SiO<sub>2</sub> (amorphous, Si-CH<sub>3</sub> coverage 4.1 nm⁻²), C atom (in a molecule with no bond to the surface; bonded to O and 2 C; one of 2 alike) of intact adsorbed hexafluoroacetylacetone (enol), coverage 0.69 × 10¹⁴ cm⁻² | r2SCAN ΔSCF on r2SCAN+rVV10 geometries (remark: its lab check passed, but had no case like this; one small patch, and a learned potential made the glass; at best metastable, as a reacted form is lower) | C 1s core ionization energy (relative to the vacuum level of the surface with no adsorbate, calibrated using one experimental peak): 293.09 eV